Calculated properties

HISS predicts that a (110)-oriented surface of tetragonal Fe2PtPdNi2 intermetallic (space group #123) (7.4 Å film) has a vacuum work function of 4.49 eV. rev-vdW-DF2 gives a (110)-oriented surface of orthorhombic cadmium zinc sulfide (CdZnS2) (space group #31) (6.8 Å film) an electron affinity χ of 4.11 eV. DFT (r2SCAN) gives a (100)-oriented surface of orthorhombic La3AuAg3 intermetallic (space group #44) (5.6 Å film) a vacuum work function of 3.23 eV. optPBE-vdW predicts that the (101) surface of Ti3WIr2 (space group P4/mmm) (8.8 Å film) (remark: doubtful: it includes the strain energy of another functional's geometry) has a surface energy σ of 2.84 J m⁻². DFT-PBEsol predicts that Ti replacing Ga (Ti_Ga) in L12 Fe3Ga (space group #221) (25% Ti) (remark: doubtful) has a near-Fermi-level density of states (DOS, window half-width ≈ 0.4 eV) of 0.893 states/eV per atom, a spin polarisation in the vicinity of the Fermi level of -29.25 %, a total spin moment ms of the cell of 25.47 μ_B and a maximum local spin moment of 2.231 μ_B. BEEF-vdW gives a (001)-oriented surface of monoclinic gold tin antimonide (AuSn3Sb) (space group #14) (11.9 Å film) (remark: doubtful: it includes the strain energy of another functional's geometry) a surface energy σ of 0.27 J m⁻². DFT (r2SCAN) predicts that a neutral Sc vacancy in Sc4Os7Ge6 (space group Im-3m) (34-atom cell, from the pure elements) has an E_f of 4.44 eV. DFT-PBEsol predicts that Pb replacing Sn (Pb_Sn) in monoclinic Ag2HgSnSTe3 (space group #8) (1 in 4) has an energy of substitution of 0.57 eV. DFT (r2SCAN) gives a (001)-oriented surface of cubic hafnium germanide (HfGe) (space group #225) (5.4 Å film) (remark: doubtful) a vacuum work function of 4.51 eV. DFT-PBEsol predicts that orthorhombic Nb5Ru6Pt intermetallic (space group #71) has a near-Fermi-level density of states (DOS, window half-width ≈ 0.4 eV) of 0.761 states/eV per atom, an isotropic shear modulus μ (Hill approximation) of 83.58 GPa, an aggregate Young's modulus Y (VRH) of 226.6 GPa, a Poisson's ratio (Voigt–Reuss–Hill average) of 0.355, an aggregate compressional wave velocity VP of 5.703 km s⁻¹ and a polycrystalline transverse sound velocity of 2.701 km s⁻¹. DFT (r2SCAN) gives the (001) surface of AgAl3 (space group Pmmn) (11.1 Å film) (remark: doubtful) a vacuum work function of 4.09 eV. DFT-PBEsol gives ZnCdSb2Te4Cl2 (space group C2/m) a heat of formation of -0.36 eV atom⁻¹. DFT (r2SCAN) gives a neutral vacant S site (Va_S) (site 6 of 6) in rhombohedral Cd4Hg3S6Se (space group #160) (42-atom cell) a total spin moment ms of the cell of 0.000 μ_B and a maximum local spin moment of 0.000 μ_B. r2SCAN+SOC gives a neutral Pd vacancy (14-fold site) in MgTi2Pd4Zn (space group R-3m) (32-atom cell, from the pure elements) an E_f of 1.75 eV. PET-OMAD-S (machine-learned potential) predicts that a (100)-oriented surface of tetragonal hafnium ruthenium silicide (HfRu2Si2) (space group #139) (8.1 Å film) has a surface energy σ of 2.54 J m⁻². DFT-PBEsol predicts that the (001) surface of ZrBi (space group P213) (11.5 Å film) has a surface energy σ of 1.11 J m⁻². DFT (r2SCAN) gives neutral Ni on the Sn site (Ni_Sn) in hexagonal Y6NiSn2 intermetallic (space group #189) (27-atom cell, from the pure elements) (remark: doubtful) an E_f of 0.64 eV. vdW-DF-C09 gives Pt replacing Ir (Pt_Ir) in trigonal Ir2Rh7 intermetallic (space group #162) (1 in 6) a near-Fermi-level density of states (DOS, window half-width ≈ 0.4 eV) of 1.317 states/eV per atom. hybrid DFT (HSE06) predicts that a sheet of rhombohedral SrGe2P2 (space group #166) (1 layer) has a valence band maximum below the vacuum level of 4.98 eV. r2SCAN+SOC predicts that Nb3Pd2 (space group I4/mmm) (remark: doubtful: it includes the strain energy of another functional's geometry) has a heat of formation of -0.26 eV atom⁻¹. DFT (r2SCAN) gives the neutral Fe self-interstitial (Fe_i) in triclinic ZnFePO5 (space group #2) (32-atom cell, from the pure elements) (remark: doubtful) an E_f of -0.28 eV. GAM predicts that Hf2CuAgGe4 (space group P-4m2) (remark: doubtful: it includes the strain energy of another functional's geometry) has a ΔE_mix vs. P4/nmm HfCuGe2 and P4/nmm HfAgGe2 of 18.97 meV/atom. r2SCAN+SOC gives Ga replacing B (Ga_B) in hexagonal titanium tantalum boride (Ti2TaB6) (space group #191) (1 in 18) an energy of substitution of 3.88 eV. r2SCAN+rVV10 gives a (101)-oriented surface of tetragonal Sc5PtNi4 intermetallic (space group #123) (9.3 Å film) a near-Fermi-level density of states (DOS, window half-width ≈ 0.2 eV) of 0.727 states/eV per atom. DFT-PBEsol gives a (100)-oriented surface of monoclinic Ga6PAs5 (space group #5) (11.9 Å film) an electron affinity χ of 4.12 eV. HISS+SOC predicts that a (11-20) film of magnesium zinc phosphide (MgZn2P2) (about 8 Å thick (on the ordered crystal's own axes), with Be for the outermost Zn) has an electron affinity χ of 3.36 eV. GAM predicts that orthorhombic MgZn3SeTe3 (space group #25) has a θD from elastic constants of 218.5 K. DFT-PBEsol predicts that a (10-11)-oriented surface of rhombohedral magnesium manganese fluoride (MgMn2F6) (space group #148) (9.2 Å film) has a surface energy σ of 0.34 J m⁻². DFT (r2SCAN) gives the (100) surface of Fe7Ir (space group I4/mmm) (10.1 Å film) a vacuum work function of 4.87 eV. M05 predicts that a neutral vacant Zn site (Va_Zn) in tetragonal magnesium cadmium zinc telluride (Mg2Cd2ZnTe5) (space group #119) (50-atom cell) has a calculated maximum gap around the Fermi energy of 1.984 eV and a maximum local spin moment of 0.246 μ_B. DFT (r2SCAN) gives CsTbS2 (space group R-3m) a magnetization M of 1.50 Bohr magnetons per atom. DFT-PBEsol gives I replacing S (I_S) in tetragonal GeS2 (space group #122) (1 in 20) a total spin moment ms of the cell of 1 μ_B and a maximum local spin moment of 0.125 μ_B.